Computed values

Task: estimate the PBE result for As5Cd8PRb2 [Pm, monoclinic].
Answer: density 5.495 g/cm^3, mean nearest-neighbour distance 2.800 Å, lattice parameter a 7.852 Å, b 4.536 Å, lattice constant c 12.79 Å and lattice parameter β (conventional cell) 101.8 °

Q: What does LAK give for a neutral missing Al atom in C15 Al2Ca (24-atom simulation cell)?
A: The mean density of states in a window of roughly ±0.4 eV centred on EF is 0.443 states/eV per atom.

Task: estimate the PW91 result for Co2MnNi2W3 [Fmm2, orthorhombic] (remark: doubtful: it includes the strain energy of another functional's geometry).
Answer: ΔE_mix vs. Pmmm Mn2CoNi and Pmmm W2CoNi -14.59 meV/atom

Task: estimate the PBE+D3(BJ) result for a N atom occupying an O lattice site in CGe2O2 [I-4m2, tetragonal] (ε_biaxial = -0.5%, strain plane (001) in the ordered-cell basis, doping level 1/10) (remark: doubtful).
Answer: max. atomic spin moment ms 0.295 μ_B

Q: What does r2SCAN give for a neutral missing O atom (3-fold site) in monoclinic NbO4Y (24-atom simulation cell)?
A: The maximum displacement of a host atom from its unrelaxed position is 0.222 Å.

Task: estimate the PBEsol result for a neutral H interstitial in GeSi11 [P3m1] (48-atom cell, Si-rich) (remark: doubtful: it includes the strain energy of another functional's geometry).
Answer: ΔEf 1.24 eV

In experiments on undoped LiO3Ta (R3c), the band gap is 4.7 eV.
Task: estimate the PBE result for a F atom occupying an O lattice site (next to 2 Li and 1 Ta) in LiO3Ta [Cmcm, orthorhombic] (dopant: F, 16.7%).
Answer: calculated widest gap in the density of states around EF 3.716 eV and calculated HOMO-LUMO energy gap ΔEHL 0.000 eV

Task: estimate the PBEsol result for a neutral missing Zn atom (site 2 of 2) in CdS2Zn [P3m1, trigonal] (32-atom simulation cell).
Answer: average outward displacement of the defect's nearest neighbors 0.015 Å and maximum displacement of a host atom from its unrelaxed position 0.072 Å

Q: What does PBEsol give for the (101) surface of reidite (ZrSiO4) [I41/a] (12.9 Å film)?
A: The surface energy σ is 1.64 J m-2.

Q: What does r2SCAN give for O5TiW [Pmn21, orthorhombic]?
A: The ΔEf is -2.65 eV per atom.

Q: What does PBE+D3(BJ) give for the (010) facet of Ba2LaO6Sb [C2/m, monoclinic] (d_slab = 12.1 Å)?
A: The surface energy σ is 1.46 J m-2.

Task: estimate the PBEsol result for C3Hf2Ta [Immm, orthorhombic].
Answer: calculated electronic band gap 0.00 eV

Task: estimate the LDA result for the (001) facet of CoFe [Imma, orthorhombic] (d_slab = 11.9 Å).
Answer: mean density of states in a window of roughly ±0.2 eV centred on EF 0.833 states/eV per atom, degree of spin polarisation around EF -58.44 % and max. atomic spin moment ms 2.846 μ_B

Q: What does PBEsol give for a P atom occupying a C lattice site in anti-CdI2-type CTa2 (sublattice concentration 1/9)?
A: The ΔE_sub is 1.73 eV.

Q: What does r2SCAN give for the (11-20) facet of Pb4Se5Sn [R-3m, rhombohedral] (d_slab = 4.3 Å)?
A: The VBM depth below vacuum is 4.79 eV.

Task: estimate the r2SCAN result for PbSi11 [P3m1, trigonal].
Answer: mean density of states in a window of roughly ±0.4 eV centred on EF 0.084 states/eV per atom